{"compound": "CdHg2S3", "space_group": "I-4m2", "method": "HSE", "volume [Å³ per atom]": 26}
{"compound": "Ta2Ir2AlSb", "space_group": "I-42d", "method": "HSE", "remark": "doubtful: it includes the strain energy of another functional's geometry", "E_f [eV atom⁻¹]": -0.8}
{"compound": "(100) SrPtAuSn2 surface", "space_group": "P4/nmm", "system": "7.0 Å film", "method": "BLYP", "calculated band gap E_g [eV]": 0.0}
{"compound": "MgY3N", "space_group": "R-3c", "method": "r²SCAN", "electronic density of states near the Fermi level (within about 0.2 eV) [states/eV per atom]": 0.771}
{"compound": "Ta4IrC2", "space_group": "P21/m", "system": "neutral Ta monovacancy (VTa) (15-fold site), 28-atom cell", "method": "r²SCAN", "electronic density of states near the Fermi level (within about 0.4 eV) [states/eV per atom]": 0.440}
{"compound": "(001) PtSbTe surface", "space_group": "P213", "system": "13.1 Å film", "method": "HSE", "E_vac − E_F [eV]": 4.7}
{"compound": "HfTiSi", "space_group": "P31m", "method": "optB88-vdW", "electronic density of states near the Fermi level (within about 0.4 eV) [states/eV per atom]": 0.684}
{"compound": "Hf2NbWC4", "space_group": "C2/m", "method": "GGA-PBEsol", "calculated band gap E_g [eV]": 0.0}
{"compound": "CaMgGa2", "space_group": "Fm-3m", "system": "Mn-on-Mg substitution (MnMg), 1 in 8", "method": "LDA", "remark": "doubtful: the moment doesn't fit the electron count, so bands are partly filled on this k-mesh", "total spin moment per cell [μ_B]": 3.662, "largest atomic spin magnetic moment [μ_B]": 3.521}
{"compound": "(11-20) Au3Ag2In surface", "space_group": "P-6m2", "system": "4.4 Å film", "method": "HSE12s", "remark": "doubtful", "E_vac − E_F [eV]": 4.7}
{"compound": "K2SiAs2", "space_group": "Ibam", "system": "Se-on-As substitution (SeAs), 1 in 12", "method": "r2SCAN+D3(BJ)-ATM", "substitution energy [eV]": -0.1}
{"compound": "Ba2LaTaO6", "space_group": "R-3", "system": "Y substituting for Ba, 1 in 8", "method": "HSE", "remark": "doubtful: it includes the strain energy of another functional's geometry", "substitution energy [eV]": 1.4}
{"compound": "Hf5SSe9", "space_group": "Cm", "system": "2D slab, 2 layers", "method": "rev-vdW-DF2", "direction-averaged hole mass m_h (harmonic mean) [mₑ]": 0.184}
{"compound": "Bi3AsS3", "space_group": "P21/m", "system": "neutral Bi monovacancy (VBi) (next to 1 As and 6 S), 28-atom cell, from the pure elements", "method": "SCAN", "remark": "doubtful: it includes the strain energy of another functional's geometry", "formation enthalpy [eV]": 3.8}
{"compound": "SrAg5In", "space_group": "I-4m2", "system": "(100) surface, 10.8 Å film", "method": "GGA-PBEsol", "calculated band gap E_g [eV]": 0.0}
{"compound": "Mg2Pb5Se7", "space_group": "P-1", "system": "Na substituting for Mg, 1 in 4", "method": "HSE", "remark": "doubtful: it includes the strain energy of another functional's geometry", "substitution energy [eV]": 0.9}
{"compound": "Ti4PdS8", "space_group": "C2/m", "system": "Br substituting for S (site 1 of 3), 1 in 16", "method": "GGA-PBEsol", "electronic density of states near the Fermi level (within about 0.4 eV) [states/eV per atom]": 0.400}
{"compound": "LiSrCrF6", "space_group": "P312", "system": "neutral F vacancy, 27-atom cell", "method": "SCAN+rVV10", "calculated maximum bandgap in the neighbourhood of the Fermi energy [eV]": 1.786, "calculated HOMO-LUMO gap [eV]": 1.786}
{"compound": "(110) Pt3Ni surface", "space_group": "Pmmm", "system": "8.8 Å film", "method": "EAM (force field)", "specific surface energy [J m-2]": 2.3}
{"compound": "TaVN", "space_group": "P3m1", "system": "(11-20) surface, 4.5 Å film", "method": "r2SCAN+SOC", "electronic density of states near the Fermi level (within about 0.2 eV) [states/eV per atom]": 0.552}
{"compound": "MgCu2", "space_group": "P63/mmc", "system": "(10-10) surface, 12.8 Å film", "method": "GGA-PBEsol", "specific surface energy [J m-2]": 1.3}
{"compound": "Ge7Si3C6", "space_group": "Cm", "system": "P-on-C substitution (PC) (site 1 of 6), 16.7% P", "method": "GGA-PBEsol", "electronic density of states near the Fermi level (within about 0.4 eV) [states/eV per atom]": 0.168}
{"compound": "(100) RhPd3 surface", "space_group": "I4/mmm", "system": "7.7 Å film", "method": "HSE", "remark": "doubtful: it includes the strain energy of another functional's geometry", "specific surface energy [J m-2]": 1.8}
{"compound": "(11-20) Ti2AgCu3 surface", "space_group": "P3m1", "system": "8.1 Å film", "method": "LDA", "E_vac − E_F [eV]": 4.2}